First-principles data

gas-phase ligand-exchange reaction TiCl₄ + Si₂H₆ → TiHCl₃ + SiH₃SiH₂Cl by transition-state theory with Eckart tunneling on PW6B95-D3(BJ)//ωB97X-D3(BJ) (remark: not checked against measurements) → log10 k at 100 °C (high-pressure limit, k in cm³ molecule⁻¹ s⁻¹) -29.1, log10 k at 200 °C (high-pressure limit, k in cm³ molecule⁻¹ s⁻¹) -25.8, log10 k at 300 °C (high-pressure limit, k in cm³ molecule⁻¹ s⁻¹) -23.6, log10 k at 400 °C (high-pressure limit, k in cm³ molecule⁻¹ s⁻¹) -22.1
cubic indium(III) oxide, Ir_In center, lattice site of multiplicity 8 and Wyckoff letter a, bonded to 6 O, bond lengths averaging 2.18 Å by r2SCAN meta-GGA (remark: a lower state may be missing; the spin is unsure) → local magnetic moment on the Ir atom in charge state +1, within its PAW sphere 0.71 μ_B
polar dissociation of an isolated NiCl₂(OH₂) molecule to NiCl₂⁻ and H₂O⁺ by electron impact by r2SCAN-D4//ωB97X-D3(BJ) (remark: not checked against measurements) → thermodynamic threshold (T = 0 K) 10.45 eV
amorphous InGaZnO4 of low density (5.24 g/cm³), O atom (bonded to 1 In and 2 Ga; 3.82 Å from the defect) at an O vacancy (charge +2; the missing O was bonded to 2 Ga and 1 Zn; nearest metals Zn at 1.7 Å, Ga at 2.6 Å, Ga at 2.8 Å, Ga at 3.6 Å and Ga at 3.7 Å) by r2SCAN meta-GGA (remark: not checked against measurements; a learned potential made the glass; includes a lasting rearrangement of the glass; without the cell's charged background, about 0.2 eV higher per unit of positive charge; with the core hole its sign may differ) → O 1s BE shift (initial state only) vs. mean O BE of the defect-free film 0.00 eV, initial-state contribution to the O 1s binding energy shift, referenced to the same atom with no defect present -0.17 eV
gaseous Mg(C5Me5)2, from the crystal with space group P21/c, 6 formula units per primitive cell by rev-vdW-DF2 → permanent electric dipole moment (μ) 0.00 D, mean bond length ⟨d(Mg–C)⟩ 2.306 Å
a-SiO₂ on (2̄01)-oriented β-Ga₂O₃, O atom (bonded to 2 Si at 1.66 to 1.70 Å and 1 Ga at 2.12 Å; 1.5 Å into the amorphous SiO2 from the interface) in a stack by HSE06 hybrid DFT (remark: one small model of the interface) → ground-state IAO charge of O -0.84 e
the reaction HCO* → CH* + O* on Si-terminated NiSi2(111) by optB88-vdW//rev-vdW-DF2 (remark: the same calculation in rev-vdW-DF2 missed its lab check) → activation energy from the adsorbed reactant 1.21 eV
SiO₂/4H-SiC(112̄0) interface, Si atom (bonded to 3 C at 1.84 to 1.85 Å; 2.0 Å from the defect's centre; 2.1 Å into the 4H-SiC from the interface) at a C vacancy (charge +2; 3.8 Å into the 4H-SiC from the interface) in a stack by HSE06 ΔSCF (remark: atoms' shifts narrowly missed their lab check; one small model of the interface; the frozen core made Si's shifts 12% too large in test molecules) → Si 2p core-level shift (CLS) referenced to the average binding energy inside the 4H-SiC with the defect absent 1.28 eV
amorphous In-Zn-O with In:Zn = 1:3, In atom (bonded to 5 O; 3.80 Å from the defect) at an O vacancy (charge +2; the missing O was bonded to 4 Zn; nearest metals Zn at 2.4 Å, Zn at 2.5 Å, Zn at 2.5 Å, Zn at 2.6 Å and Zn at 2.8 Å) by r2SCAN meta-GGA (remark: not checked against measurements; a learned potential made the glass; without the cell's charged background, about 0.2 eV higher per unit of positive charge; with the core hole its sign may differ) → In 1s BE shift (initial state only) vs. mean In BE of the defect-free film 0.25 eV, initial-state contribution to the In 1s binding energy shift, referenced to the same atom with no defect present 0.12 eV
wurtzite AlN with 12.5% Zn and 12.5% Hf on the cation sublattice, 0 GPa, Al₃₆Zn₆Hf₆N₄₈ quasirandom supercell, single configuration by r2SCAN+rVV10 → effective coordination number of nitrogen 3.8, mean interatomic distance from N to its bonded neighbors 1.922 Å
gas-phase electron-impact dissociative ionization BCl₂I + e⁻ → Cl⁺ + BClI + 2e⁻ by PBE0-D3(BJ)//ωB97X-D3(BJ) (remark: not checked against measurements) → thermodynamic threshold (T = 0 K) 17.92 eV
amorphous In-Ga-Zn oxide (In:Ga:Zn = 1:1:4), Zn atom (with a share of the trapped electrons; neighbours O at 1.96 and 1.97 Å; nearest metal Zn at 2.42 Å; 1.66 Å from the defect) at an O vacancy holding one H (charge -1; as H on metal; the missing O was bonded to 4 Zn; nearest metals Zn at 1.5 Å, Zn at 1.7 Å, In at 2.1 Å, Zn at 2.7 Å and Zn at 3.3 Å) by HSE06 ΔSCF on r2SCAN geometries (remark: not checked against measurements; a learned potential made the glass; it may ionize in a larger cell; metals trap two of the electrons, and in HSE06 such forms are almost never as stable as charge +1; without the cell's charged background, about 0.2 eV higher per unit of positive charge) → Zn 2p binding energy relative to the average for zinc in the defect-free film -0.24 eV
gaseous ZrCl2(OiPr)⁻, singlet, anion of: dichloro(isopropoxo)zirconium by B2GP-PLYP-D3(BJ)//ωB97X-D3(BJ) → triplet energy relative to the singlet (without ZPE) 0.32 eV
Ti-substituted wurtzite Zn₀.₆₇Mg₀.₃₃O (cation-site fraction 2.08%) with compensating cation vacancies (cation-site fraction 2.08%), 0 GPa, Zn₃₀Mg₁₆TiO₄₈ quasirandom supercell, single configuration by r2SCAN meta-GGA (remark: the same calculation in r2SCAN+rVV10 missed its lab check) → optical dielectric constant normal to the c-axis 3.61, ε_∞,∥ 3.68
amorphous indium gallium oxide (1:5 In:Ga) with one O replaced by F, charge +1, as a fluoride ion, with F bonded to Ga at 2.00 Å, Ga at 2.08 Å, In at 2.35 Å by r2SCAN meta-GGA (remark: a learned potential made the glass) → highest local vibrational mode frequency of the defect (harmonic, frozen host) 382 cm-1, atoms-in-molecules (AIM) charge on that fluorine atom -0.80 e
gaseous SiH2Br2, 10 Pa in 100 Pa N₂ by unimolecular rate theory on ωB97M(2)//PBE0-D3(BJ) (remark: the same calculation in ωB97M-V missed its lab check on main-group rates) → log10(total rate constant/s⁻¹) for single-step unimolecular thermal decomposition at 100 °C -25.2, log10(total rate constant/s⁻¹) for single-step unimolecular thermal decomposition at 200 °C -17.0, log10(total rate constant/s⁻¹) for single-step unimolecular thermal decomposition at 300 °C -11.8, log10(total rate constant/s⁻¹) for single-step unimolecular thermal decomposition at 400 °C -8.2, temperature where the summed rate of all one-step unimolecular decomposition channels equals 0.01 s⁻¹ 705 °C
adsorption system of WF₆ on hydroxylated Al₂O₃(0001) (α phase), 15.3 bridging OH nm^-2, associative (non-dissociative) adsorption at 0.73 nm⁻² by ωB97M-V//r2SCAN+rVV10 (remark: not checked against measurements; a bond of the surface opens) → ΔE_ads (negative means binding) -0.78 eV
Si₀.₅Ge₀.₅(100)-2×1 capped with one H per dimer atom, etch step (*Ge)2(*SiH)GeH + HCl(g) → (*Ge)2(*SiH)GeCl + H2(g) (HCl replacing H), A = 1.22 nm² per surface cell by transition-state theory on ωB97M-V//r2SCAN+rVV10 (remark: r2SCAN+rVV10 missed its lab check on barriers; one random arrangement of the alloy) → log10 of the rate of passing over the activation barrier in s⁻¹ per available site, gas reactant at 1 Torr, 25 °C -14.8, log10 of the rate of passing over the activation barrier in s⁻¹ per available site, gas reactant at 1 Torr, 250 °C -6.9, log10 of the rate of passing over the activation barrier in s⁻¹ per available site, gas reactant at 1 Torr, 600 °C -2.6, log10 k (k in s⁻¹) at 25 °C, starting from the adsorbed state -8.8, log10 k (k in s⁻¹) at 250 °C, starting from the adsorbed state 0.3
NH₂⁺ + MoOCl + 2e⁻ fragmentation channel of gas-phase MoOCl(NH₂) under electron impact by B2GP-PLYP-D3(BJ)//ωB97X-D3(BJ) (remark: not checked against measurements; a ground state's spin is unsure) → thermodynamic threshold (T = 0 K) 14.82 eV
dried amorphous SiO2, with strained, exposed Si and 1.4 free OH per nm², surface Si atom (bonded to 4 O, and to C of the adsorbate; 1.0 Å below the adsorbate-free surface's top heavy atom) beside intact adsorbed AlMe3, coverage 0.69 per nm² by PBEsol ΔSCF on r2SCAN+rVV10 geometries (remark: its lab check passed, but had no case like this; one small patch, and a learned potential made the glass; the surface is metastable, as it has a lower form; partly dissociated, with a bond stretched by over 18%; at best metastable, as a reacted form is lower) → Si 2p3/2 XPS binding energy referred to the vacuum level of the surface before adsorption and calibrated to a single measured peak 108.69 eV, Si 2p3/2 binding energy shift relative to the substrate peak 0.12 eV
SiF₂ on the Si-terminated C49-TiSi₂(021) surface (a < c < b) by detailed balance with unit sticking on optB88-vdW//rev-vdW-DF2 (remark: the same calculation in rev-vdW-DF2 missed its lab check on binding energies) → common logarithm of the desorption rate coefficient k_des in s⁻¹ at 200 °C -2.0, common logarithm of the desorption rate coefficient k_des in s⁻¹ at 300 °C 1.3, common logarithm of the desorption rate coefficient k_des in s⁻¹ at 400 °C 3.5
F solute at the 52.2° asymmetric (3 4̄ 0)/(2 1̄1 10) boundary, Σ75, in FCC Cu, lowest-energy configuration found, 2.09 solute atoms/nm² by PBEsol + Landauer transport (remark: the same calculation in r2SCAN missed its lab check on pure metals' clean boundaries) → RA 0.329 fΩ m², electron reflection coefficient R (mean) 27.8 %, conductance per area from the Landauer formula 0.8442 ×10¹⁵ S/m²
cubic CoSi (cobalt monosilicide) (space group #198), (3 1 0) facet, outer planes as cut: Si/Si/Co/Si at depths of 0.0/0.2/0.3/0.6 Å by r2SCAN+rVV10//rev-vdW-DF2 (remark: not checked against measurements) → work function Φ 4.8 eV [measured: CoSi (P213): work function = 4.87 eV (polycrystal)]
bixbyite dysprosia, Moᵢ center by DD-RSH-CAM (remark: a lower state may be missing; less sure for a partly filled d or f shell; an unsure finite-size correction; the host's gap may be too wide; this method missed its lab check) → (6+/5+) thermodynamic transition level above the valence band edge 1.28 eV, (6+/5+) thermodynamic transition level below the conduction band edge 5.45 eV
Al(C₂H₅)Cl_ad → Al(C₂H₅)_ad + Cl_ad on Al-terminated γ-TiAl (110) by harmonic transition-state theory on RPBE//rev-vdW-DF2 → log10 k_f(200 °C) in s⁻¹ 10.7, log10 k_f(300 °C) in s⁻¹ 11.1, log10 k_f(400 °C) in s⁻¹ 11.3, log10(k_rev/s⁻¹) at 300 °C, per site at unit coverages 11.8
hydroxyl-terminated monoclinic HfO₂(1̄11) with 2.3 terminal and 2.3 bridged OH per nm², band of the O-H stretch of OH bonded to Hf (one mode per cell) at the reacting site before the step OH* + EtSH → SEt* + H2O, A_cell = 1.3 nm² by DFT (PBEsol) (remark: such values missed their lab check in r2SCAN+rVV10) → harmonic frequency ω 3704 cm-1
CF adsorbed on the clean W(110) surface, associative (non-dissociative) adsorption at 0.88 nm⁻² by RPBE → shortest bond from adsorbate C to surface W 2.10 Å
shorted capacitor of wurtzite Al0.67Sc0.33N (0001) on Ti-ended TiN(111) and under Ru(0001), 8 cation planes thick, ordered alloy with zigzag chains of the rarer cation, rock-salt TiN and hcp Ru strained to fit the film, abrupt single-domain model, polarized toward the top interface by HSE06 band edges on the r2SCAN+rVV10 line-up (remark: this method missed its lab check; the bottom electrode is strained by up to 5.6%) → n-type SBH (polarization away from the interface) 1.03 eV, n-type SBH (polarization into the interface) 1.97 eV, hole injection barrier at the electrode from which the polarization points away 3.25 eV, p-type Schottky barrier with polarisation pointing towards the interface 2.30 eV
wurtzite Al₀.₆₇Sc₀.₃₃N with 8.33% B on the cation sublattice, (0001) epitaxial film, -3% biaxial strain, alloy modeled by one Al₂₈Sc₁₆B₄N₄₈ SQS by DFT (PBEsol) (remark: not checked against measurements) → unit-cell edge length a 3.154 Å, lattice parameter c 5.085 Å
two-atom system of uncharged Kr and Xe in free space, lowest state found, referenced to the free atoms by scalar-relativistic ωB97M-V (remark: the same calculation in r2SCAN missed its lab check on noble gases' repulsion below 80 eV) → interaction energy ΔE_int at 2.2 Å 6.958 eV, interaction energy ΔE_int at 2.4 Å 3.870 eV, interaction energy ΔE_int at 2.6 Å 2.100 eV, interaction energy ΔE_int at 2.8 Å 1.104 eV, interaction energy ΔE_int at 3 Å 0.555 eV, interaction energy ΔE_int at 3.25 Å 0.213 eV
single Fe atom on Se-deficient freestanding monolayer 1H-MoSe₂, one Se atom removed from the top surface by r2SCAN+rVV10 (remark: this method missed its lab check) → E_bind at the most favourable binding site, free-atom reference, positive when bound 3.91 eV, penetration transition-state energy vs. free atom -1.31 eV, adsorption energy at the most stable site relative to bulk Fe, negative if more stable than the bulk 0.97 eV, energy change on moving one Fe atom from the bulk to the transition state for crossing the sheet 3.58 eV, most favorable site energy, adatom on the perfect sheet as reference -2.24 eV, energy change from an adatom on the pristine sheet to the transition state for crossing the sheet 0.36 eV
protonolysis reaction MoOCl₃(g) + HI(g) → MoOCl₂I(g) + HCl(g) by r2SCAN-D4//ωB97X-D3(BJ) (remark: the same calculation in ωB97M-V missed its lab check on activation energies; the saddle lies below the separated products) → H(TS) − H(separated reactants) at 298 K on the doublet (S = 1/2) surface -16.5 kJ mol⁻¹